Calculated properties

Compound & Space group & System & Method & ¹¹B nuclear quadrupole coupling eQV_zz/h [MHz] & Spin density integrated over the atom's Voronoi cell [electrons] \\
\hline
BN & F-43m & C on N's site next to C on N's site, charge -1, spin 1/2, about C2v symmetry, nucleus: B with 4 N at 1.56 to 1.57 Å, 3.97 Å from the atom with the most spin, mean of 2 alike & r2SCAN on HSE06 geometries & -0.10 & 0.006 \\